{"compound": "ordered TiTa0.5Nb0.5Co4", "space_group": "R3m, rhombohedral", "system": "+3% axial strain in the [11-20] direction", "method": "r2SCAN meta-GGA", "DOS within ~0.4 eV of E_F [states/eV per atom]": 1.327}
{"compound": "Zr3NbO8", "space_group": "Pmm2, orthorhombic", "method": "DFT (PBEsol)", "remark": "doubtful", "DOS within ~0.4 eV of E_F [states/eV per atom]": 0.302}
{"compound": "siderite (iron carbonate)", "system": "FM state", "method": "rVV10", "DOS within ~0.4 eV of E_F [states/eV per atom]": 0.577, "spin polarization P close to the Fermi level [%]": -99.76, "largest local spin magnetic moment μ_spin [Bohr magnetons]": 3.364, "expt.": "FeCO3 (calcite type, R-3c): ordered moment 5 μB (for Fe, neutron diffraction)"}
{"compound": "cubic Mo4GaSe8", "method": "DFT (PBE)", "remark": "doubtful", "DOS within ~0.4 eV of E_F [states/eV per atom]": 0.370}